DFT results

SevenNet-0 (machine-learned potential) gives SrThCl6 (strontium thorium chloride) (space group R-3) (remark: doubtful: it relaxed to a cell whose proportions differ from the given one's by over 8%) a G_VRH of 4.00 GPa, a modulus of elasticity (Hill average) of 9.54 GPa, a C11 of 9.95 GPa, a C12 of 0.19 GPa, a C13 of 4.14 GPa and a C33 of 11.67 GPa.

SevenNet-0 (machine-learned potential) predicts that PtAgCuAl intermetallic (space group P42/mmc) has a G_VRH of 31.84 GPa, a modulus of elasticity (Hill average) of 89.19 GPa, a C11 of 206.1 GPa, a C12 of 114.2 GPa, a C13 of 137.2 GPa and a C33 of 162.3 GPa.

GAM gives TiMnCoGe (space group F-43m) a G_VRH of 144.7 GPa, a modulus of elasticity (Hill average) of 351.6 GPa, a C11 of 374.6 GPa, a C12 of 121.1 GPa, a C44 of 158.1 GPa and an isotropic Poisson ratio (VRH) of 0.215.

PET-OMat-S (machine-learned potential) predicts that La2Ni3P4 (lanthanum nickel phosphide) (space group P-4m2) has a G_VRH of 72.32 GPa, a modulus of elasticity (Hill average) of 180.1 GPa, a C11 of 208.5 GPa, a C12 of 78.06 GPa, a C13 of 77.01 GPa and a C33 of 180.5 GPa.

PET-OMat-S (machine-learned potential) predicts that Y2Rh2Cu (space group Immm) has a G_VRH of 33.38 GPa, a modulus of elasticity (Hill average) of 90.49 GPa, an isotropic Poisson ratio (VRH) of 0.355, a longitudinal sound speed in the polycrystalline material of 4.430 km s⁻¹, a polycrystalline shear wave velocity of 2.097 km s⁻¹ and a θD^el of 260.7 K.

PET-OMat-S (machine-learned potential) gives In7PAs6 (space group R3m) a G_VRH of 26.56 GPa, a modulus of elasticity (Hill average) of 67.56 GPa, a C11 of 89.98 GPa, a C12 of 31.28 GPa, a C13 of 26.18 GPa and a C33 of 97.43 GPa.

PET-MAD-S 1.6 (machine-learned potential) gives BaAlGaPo4 (space group I222) a G_VRH of 13.36 GPa, a modulus of elasticity (Hill average) of 33.40 GPa, a highest Γ-point phonon frequency of the simulation cell of 301.5 cm^-1, an excess enthalpy over a mechanical mixture of I422 BaAl2Po4 and I422 BaGa2Po4 of 1.537 meV/atom, an isotropic Poisson ratio (VRH) of 0.250 and a longitudinal sound speed in the polycrystalline material of 2.463 km s⁻¹.

PET-OMAD-S (machine-learned potential) gives HfPd2Te6 (hafnium palladium telluride) (space group R-3) a G_VRH of 9.49 GPa, a modulus of elasticity (Hill average) of 26.20 GPa, a highest Γ-point phonon frequency of the simulation cell of 178.6 cm^-1, an isotropic Poisson ratio (VRH) of 0.380, a longitudinal sound speed in the polycrystalline material of 2.437 km s⁻¹ and a polycrystalline shear wave velocity of 1.073 km s⁻¹.

PBEsol predicts that Y3ScPt4 intermetallic (space group P4/mmm) has a G_VRH of 42.55 GPa, a modulus of elasticity (Hill average) of 115.0 GPa, a C11 of 175.7 GPa, a C12 of 105.2 GPa, a C13 of 100.3 GPa and a C33 of 195.7 GPa.

PET-OMAD-S+D3(BJ) (machine-learned potential) gives RbKS (rubidium potassium sulfide) (space group P42/mmc) a G_VRH of 8.44 GPa, a modulus of elasticity (Hill average) of 22.33 GPa, a C11 of 32.35 GPa, a C12 of 16.67 GPa, a C13 of 14.20 GPa and a C33 of 34.92 GPa.

PET-OMat-S (machine-learned potential) predicts that SrNiCuSi (space group P63mc) has a G_VRH of 30.98 GPa, a modulus of elasticity (Hill average) of 81.03 GPa, a C11 of 165.2 GPa, a C12 of 61.85 GPa, a C13 of 30.49 GPa and a C33 of 92.86 GPa.

PET-MAD-S 1.6+D3(BJ) (machine-learned potential) predicts that BiSe2S3F (space group P1) has a G_VRH of 9.78 GPa, a modulus of elasticity (Hill average) of 24.31 GPa and an isotropic Poisson ratio (VRH) of 0.242.

SevenNet-0+D3(BJ) (machine-learned potential) predicts that Ti2S4Br3Cl (space group P1) has a G_VRH of 9.18 GPa, a modulus of elasticity (Hill average) of 24.05 GPa and an isotropic Poisson ratio (VRH) of 0.310.

MACE-MPA-0 (machine-learned potential) gives Ba2Ir2CoRhB4 (space group C222) a G_VRH of 41.27 GPa, a modulus of elasticity (Hill average) of 106.1 GPa, a highest Γ-point phonon frequency of the simulation cell of 648.8 cm^-1, an excess enthalpy over a mechanical mixture of I-4m2 BaIrRhB2 and I-4m2 BaIrCoB2 of -0.110 meV/atom, an isotropic Poisson ratio (VRH) of 0.285 and a longitudinal sound speed in the polycrystalline material of 4.124 km s⁻¹.

PET-OMat-S (machine-learned potential) gives TaNb3Mo4 intermetallic (space group Pmmm) a G_VRH of 56.47 GPa, a modulus of elasticity (Hill average) of 155.7 GPa, an isotropic Poisson ratio (VRH) of 0.379, a longitudinal sound speed in the polycrystalline material of 5.288 km s⁻¹, a polycrystalline shear wave velocity of 2.336 km s⁻¹ and a θD^el of 305.8 K.

PET-MAD-S 1.6 (machine-learned potential) gives Cs5ClI4 (space group Immm) a G_VRH of 5.07 GPa, a modulus of elasticity (Hill average) of 12.85 GPa, an isotropic Poisson ratio (VRH) of 0.268, a longitudinal sound speed in the polycrystalline material of 2.092 km s⁻¹, a polycrystalline shear wave velocity of 1.178 km s⁻¹ and a θD^el of 102.7 K.